Computed values

## β-Si$_3$N$_4$(0001) with 6.0 NH$_2$/nm² and 6.0 NH/nm², band of the scissor of NH2 bonded to Si (one mode per cell) at the reacting site after the step N-H* + SiMe3Cl → N-SiMe2Cl* + CH4, 1.5 nm² cell
DFT-PBEsol results
remark: not checked against measurements; the product may have lower forms
integrated IR absorption intensity per cell, polarised along the surface normal: 15 km/mol

## gas-phase reaction TeH(iPr) → Te + C3H8
r2SCAN-D4//PBE0-D3(BJ) results
remark: not checked against measurements; spin-orbit coupling is treated only roughly
ΔH_298K for the reaction: 73.5 kJ/mol

## GaN(0001), with H on three in four of the top Ga atoms, surface N atom (bonded to 4 Ga; 0.8 Å below the surface's top heavy atom; N-Ga 1.91 to 1.96 Å; one of 3 alike)
HSE06 ΔSCF on r2SCAN+rVV10 geometries results
remark: its lab check passed, but had no case like this; the slab has an unscreened polarization field
N 1s XPS binding energy on the vacuum scale with single-line experimental calibration: 402.52 eV

## the reaction I2* → 2 I* on Si-terminated tetragonal MoSi2(112)
rev-vdW-DF2 results
remark: this method missed its lab check; the saddle is mainly another motion than the bond's breaking
E$_a$ from the adsorbed reactant: 0.06 eV
apparent activation energy relative to the gas-phase reactant: -1.21 eV

## polar orthorhombic (Pca21) Hf0.5Zr0.5O2 with Ti on 6.25% of the cation sites, stress-free, one quasi-random Hf15Zr15Ti2O64 cell, single domain, axis 1 the long one and 3 along the polarization as counted from fluorite
r2SCAN+rVV10 results
clamped-ion piezoelectric stress constant e33: 0.65 C/m²
e33, ionic part: -2.45 C/m²
clamped-ion elastic stiffness constant c33: 440 GPa

## orthorhombic AgCa$_2$Pd$_2$ [Immm], r2SCAN structure, axes a < b < c
HSE06 + Boltzmann transport with a constant mean free path results
remark: the same calculation in r2SCAN missed its lab check
1/(e·abs(mean R$_H$)) at 295 K: 2.05 ×10²² cm⁻³
μ$_H$(295 K) per nm of mean free path: 1.82 cm2/V·s

## polar orthorhombic (Pca21) ZrO$_2$ with Mg on 3.12% of the cation sites and compensating vacancies on 1.56% of the O sites, (001) film at +2% biaxial strain, one quasi-random Zr31MgO63 cell, uniform polarization reversal with the polar and spacer layers swapping roles
r2SCAN+rVV10 results
remark: not checked against measurements
energy difference between the reversed and initial states at fixed dopant positions: 12.4 meV per formula unit
switched charge density along c divided by two (P$_s$): 41.8 μC/cm2

## free-standing (001)-oriented anatase TiO$_2$ film (I41/amd, 6 cation layers thick), 2×2 cell, with 3 NH3 taken up on each face per 57 Å² cell
r2SCAN+rVV10 results
remark: not checked against measurements; sensitive to the arrangement of H
avg. bond length of NH$_2$ bound to 1 cation (higher-E$_{vac}$ face): 1.97 angstrom
avg. Bader charge of 1-fold cation-coordinated NH$_2$ on the slab face with higher E$_{vac}$: -0.55 e
avg. bond length of NH$_3$ bound to 1 cation (higher-E$_{vac}$ face): 2.22 angstrom
avg. Bader charge of 1-fold cation-coordinated NH$_3$ on the slab face with higher E$_{vac}$: 0.08 e
mean bond length of O bound to 1 cation (at the face with the higher vacuum level): 1.70 Å
mean Bader charge of O bound to 1 cation (at the face with the higher vacuum level): -1.10 e

## gas-phase negative ion formation via e⁻ + HfBr$_4$ → HfBr$_3$ + Br⁻
B2GP-PLYP-D3(BJ)//ωB97X-D3(BJ) results
remark: not checked against measurements
thermodynamic threshold (T = 0 K): 1.39 eV

## amorphous InGaZnO4 with 6.9 OH per nm², N atom (in C6H18HfN3; bonded to 2 C and Hf, and to Ga of the surface) of the adsorbed product of the step O-H* + Hf(NMe2)4 → O-Hf(NMe2)3* + HNMe2, coverage 0.86 per nm²
r2SCAN ΔSCF on r2SCAN+rVV10 geometries results
remark: not checked against measurements; one small patch, and a learned potential made the glass; the surface is metastable, as it has a lower form; the product may have lower forms
N 1s core-level shift with respect to N bound to 2 C and Hf in gas-phase Hf(NMe2)4: 0.42 eV
nitrogen 1s chemical shift (initial-state part, relative to nitrogen bonded to 2 C and Hf in TDMAH vapour): 1.32 eV
ΔBE_final-state(N 1s) vs. N bonded to 2 C and Hf in Hf(NMe2)4(g): -0.90 eV

## gas-phase ion-pair formation e⁻ + InF3(py) → InF3⁻ + pyridine⁺ + e⁻, py: pyridine
B2GP-PLYP-D3(BJ)//ωB97X-D3(BJ) results
remark: not checked against measurements
thermodynamic threshold (T = 0 K): 8.31 eV

## bare Ru(0001), band of the in-plane vibration of H bonded to three Ru (the higher in wavenumber of 2 such; one mode per cell) at the reacting site after the step NH3 → NH2* + H* (NH3 dissociates at a bond to H), 1.0 nm² cell
DFT-PBEsol results
remark: not checked against measurements; the product may have lower forms
integrated IR absorption intensity per cell, polarised along the surface normal: 0.3 km/mol

## a-InGaO (In:Ga = 1:2), O atom (neighbours Ga at 1.86 Å (which has 5 O), In at 2.04 Å (5 O), In at 2.14 Å (6 O); H at 2.26 Å; 2.26 Å from the defect) at interstitial H (charge -1; as H on metal; nearest metals Ga at 1.5 Å, Ga at 2.1 Å, In at 2.8 Å, Ga at 2.8 Å and In at 2.9 Å)
LAK ΔSCF on r2SCAN geometries results
remark: not checked against measurements; a learned potential made the glass; usually not the lowest form at this charge; without the cell's charged background, about 0.2 eV higher per unit of positive charge
O 1s core-level shift (CLS) from the mean O binding energy in the pristine film: -0.35 eV

## reaction IrH* + H* → Ir* + H$_2$* on Ir(111)
rev-vdW-DF2 results
remark: this method puts whole depositions too far uphill
reaction energy E$_{rxn}$, non-interacting separate adsorbates: 1.02 eV

## Sr$_2$TiO$_4$ in the Ruddlesden-Popper structure with 1 substitutional Ca on the Sr sublattice per 4-formula-unit cell, stress-free, space group Cm, the ideal Ruddlesden-Popper cell's axes a ≤ b, single domain at 0 K and fixed strain
DFT-PBEsol results
remark: the same calculation in r2SCAN+rVV10 missed its lab check; the cell is polar, so this may be a frozen ferroelectric's response
average total (electronic + ionic) dielectric constant: 59.9
static relative permittivity along the a axis: 84.5
static ε$_r$ along b: 74.4
static relative permittivity along the c axis: 20.8

## gas-phase dissociative ionization e⁻ + ZrF4(OMe2) → ZrF3(OMe2) + F⁺ + 2 e⁻
PBE0-D3(BJ)//ωB97X-D3(BJ) results
remark: not checked against measurements
thermodynamic threshold (T = 0 K): 24.04 eV

## CsCl-type RuAl(110) roughened by a compact island of about half a monolayer of its own atoms, 101 Å² surface cell
DFT-r2SCAN results
remark: not checked against measurements
fraction of reflected electrons with conserved in-plane wavevector: 0.36
interband reflection probability of electrons: 0.43

## Σ3 (110) twist grain boundary in L12 Al3Sc
DFT-r2SCAN results
distance from the center of the largest interstitial hole to the nearest nucleus: 2.19 angstrom

## tetragonal Al$_{21}$Pt$_8$ [I4$_1$/a]
RPBE//rev-vdW-DF2 results
remark: not checked against measurements
formation free energy at 200 °C including harmonic vibrational contributions: -0.726 eV per atom
formation free energy at 300 °C including harmonic vibrational contributions: -0.723 eV per atom
formation free energy at 400 °C including harmonic vibrational contributions: -0.719 eV per atom

## gas-phase reaction Bi(vinyl)3 → BiH(vinyl)2 + C2H2
PBE0-D3(BJ) results
transition-state imaginary wavenumber (magnitude): 453 cm^-1
d$_{TS}$(C-H), breaking bond: 1.303 angstrom
d$_{TS}$(Bi-C), breaking bond: 3.103 angstrom
d(Bi-H) of the forming bond in the transition state: 2.046 angstrom

## Si dangling bond with one Ge, one O and one Si neighbour near the interface of HfO$_2$/SiO$_2$ on (001)-oriented Si$_{0.75}$Ge$_{0.25}$ strained to Si, 0.6 Å into the Si0.75Ge0.25 from interface 1, the upper (001) face of Si0.75Ge0.25 against SiO2, total charge 0, reaction: Si• + HCl → Si-Cl + H
RPBE results
remark: one path at one site in one model; the molecule starts bonded to another atom; the released atom ends up bonded, not free; an end point may not be fully relaxed; not checked against measurements
initial-state energy relative to the isolated neutral dangling bond and gas-phase HCl: -0.09 eV

## the reaction Al(CH3CH(CH3)O)(C2H5)2* → Al(C2H5)2* + CH3CH(CH3)O* on Al-terminated γ-TiAl(110)
optB88-vdW//rev-vdW-DF2 results
remark: the same calculation in rev-vdW-DF2 missed its lab check; a reactant or product has no intact minimum
E$_a$ from the adsorbed reactant: 0.80 eV
apparent activation energy relative to the gas-phase reactant: -1.30 eV

## vapor-phase conversion of TaBr5 and AlCl3 into TaBr4Cl and AlBrCl2 by exchange of ligands
ωB97X-D3(BJ) results
bond length r(Ta–Br) (reactant 1, reacting bond): 2.46 angstrom
MBO(Ta–Br) for the reacting bond in the first reactant: 1.15
Hirshfeld charge q_Ta in reactant 1: 0.48 e
d(Al–Cl) of the reacting bond in the second reactant: 2.07 angstrom
MBO(Al–Cl) for the reacting bond in the second reactant: 1.27
charge on the aluminum centre in the second reactant by Hirshfeld partitioning: 0.54 e

## a 5-atom Sn cluster on bare Si(100), with buckled dimers (p(2×2)), lowest form found, unreacted with the surface
DFT-PBEsol results
remark: the same calculation in r2SCAN+rVV10 missed its lab check; the program warned about an electronic state; the flat form isn't level
E$_b$/n relative to isolated gas-phase atoms (positive = bound): 3.94 eV

## F on O's site in amorphous In-Zn oxide (In:Zn = 2:1), charge -1, as a fluoride ion, with two electrons trapped near it, with F bonded to Zn at 2.01 Å, In at 2.21 Å
DFT-r2SCAN results
remark: a learned potential made the glass; the ion has left its site, so it's more like an interstitial near a neutral vacancy; in a larger cell the conduction band may take its electrons
highest harmonic wavenumber of the defect with the host atoms frozen: 351 cm^-1
AIM charge q(F) of that atom: -0.81 e

## elementary step *Si$_2$H$_6$ + *F → *SiH$_3$SiH$_2$ + *HF on the Si-terminated RhSi(011) surface (MnP structure, b < a < c)
RPBE//rev-vdW-DF2 results
remark: not checked against measurements; an adsorbate has partly split
reaction energy E$_{rxn}$, non-interacting separate adsorbates: 0.42 eV

## SiHF3 adsorbed on Si-terminated C49-TiSi2(021) (axes a < c < b)
detailed balance with unit sticking on r2SCAN+rVV10//rev-vdW-DF2 results
remark: the same calculation in rev-vdW-DF2 missed its lab check on binding energies
base-10 logarithm of the desorption rate constant in s⁻¹ at 200 °C: 13.2
base-10 logarithm of the desorption rate constant in s⁻¹ at 300 °C: 13.4
base-10 logarithm of the desorption rate constant in s⁻¹ at 400 °C: 13.5

## a-SiO$_2$ with Si-CH$_3$ species at an areal density of 4.1 nm⁻², etch step (*O)3Si(CH3) + H2O(g) → (*O)2Si(CH3)(OH) + *OH (H2O breaking the Si-O back bond), at the Si that starts bonded to O at 1.61, O at 1.64, O at 1.66 and C at 1.84 Å, whose 1.66 Å bond breaks, 1.45 nm² cell
HSE06-D3(BJ)//r2SCAN+rVV10 results
remark: may include the release of crowding strain; one patch of a glass that a learned potential made; one site of one small amorphous model
theoretical E$_g$ of the thin slab with adsorbed products, surface states included: 6.63 eV

## clean Mo(110) surface, methoxytrimethylsilane adsorbed, 1.12 nm² cell
optB88-vdW//r2SCAN+rVV10 results
remark: not checked against measurements
molecular E$_{ads}$, negative for exothermic adsorption: -0.91 eV

## N on O's site in amorphous In-Ga-Zn oxide (In:Ga:Zn = 2:3:1), at an O site originally bonded to Ga at 1.84 Å, Ga at 1.87 Å, In at 2.07 Å, Fermi level at the conduction band minimum, against ½N2 and ½O2
HISS results
remark: a learned potential made the glass; not checked against measurements, and a related check on crystals missed; one site in one model
formation energy in charge state +1: 6.89 eV
formation energy in charge state -1: 3.13 eV

## C [Fd-3m], interstitial C next to interstitial H, charge -1
DFT-r2SCAN results
remark: such values missed their lab check
defect-induced change in the 1s binding energy of one carbon atom 2.1 Å from the center of the defect (initial-state model, relative to the perfect crystal): -0.66 eV
defect-induced change in the 1s binding energy of one carbon atom 2.2 Å from the center of the defect (initial-state model, relative to the perfect crystal): -0.52 eV
defect-induced change in the 1s binding energy of one carbon atom 2.3 Å from the center of the defect (initial-state model, relative to the perfect crystal): -0.52 eV
ΔE$_B$(C 1s) relative to the perfect crystal (initial state, mean of 2 atoms 2.6 Å from the defect centre): -0.95 eV
defect-induced change in the 1s binding energy of one carbon atom 2.7 Å from the center of the defect (initial-state model, relative to the perfect crystal): -1.77 eV
defect-induced change in the 1s binding energy of one carbon atom 2.8 Å from the center of the defect (initial-state model, relative to the perfect crystal): -0.70 eV

## the gas-phase dissociative electron attachment e⁻ + IrMeCl3 → IrMeCl2⁻ + Cl
CCSD(T)//ωB97X-D3(BJ) results
remark: not checked against measurements
thermodynamic threshold (T = 0 K): -0.50 eV